Simulation summary

## tetragonal Hf$_{3}$Ge$_{2}$ in P4/mbm, No. 127, Cd as a dilute alloying solute
r2SCAN meta-GGA results
enthalpy of solution of Cd substituting for Ge: 1.34 eV
heat of solution of cadmium on the germanium sublattice at the solubility limit: 1.34 eV
ΔV per Cd-for-Ge substitution: 7.1 Å3
Cd–vacancy binding energy for Cd on the Ge site: -0.19 eV